DFT results

HSE06@PBE run on monoclinic Ge₇Si (Cm), +1.5% uniaxial strain along [100] finished: calculated band gap = 0.67 eV
HSE06 run on tetragonal Ba₄SiGe₃N₈ (P4̄) finished: calculated band gap = 3.62 eV
r²SCAN-L run on A15 Cr₃Rh, +0.5% biaxial strain in the (001) plane finished: calculated band gap = 0.00 eV; vs expt.: unstrained Cr3Rh (A15, Pm-3n): band gap = 0 eV (a metal, no gap)
SCAN run on tetragonal Au₄Sn₃Sb (I4/mmm) finished: calculated band gap = 0.00 eV
HSE06 run on BaSrPb (P4/nmm) finished: calculated band gap = 0.35 eV
MS-PBEl run on triclinic AlPO₂Se₂ (P1) finished: calculated band gap = 2.99 eV
HSE12s+SOC run on orthorhombic BaAuZn (Cmcm) finished: calculated band gap = 0.00 eV
HSE06 run on monoclinic HfTa₂TiO₈ (P2/m), at 2.5 GPa finished: calculated band gap = 0.00 eV